Calculated properties

r²SCAN+rVV10 predicts that a free-standing (001) film of 10 cation layers cut from α-PbO2-type (Pbcn) GeO2 (indexed on a 4.3 × 5.3 × 4.8 Å cell, bare) (remark: not checked against measurements) has a surface stress component parallel to the 4.30 Å lattice vector (positive = tensile) of -0.68 N/m and a surface stress perpendicular to the 4.30 Å cell edge (tensile positive) of -5.52 N/m.